{"compound": "tetragonal barium platinum arsenide (BaPt₂As₂)", "space_group": "I4/mmm", "method": "HSE06", "calculated energy gap including spin-orbit interaction [eV]": 0.00}
{"compound": "monoclinic potassium dysprosium bismuth selenide (K₂DyBiSe₄)", "space_group": "P2/m", "method": "r2SCAN+rVV10", "energy separation ΔE to the next valence band [eV]": 0.26}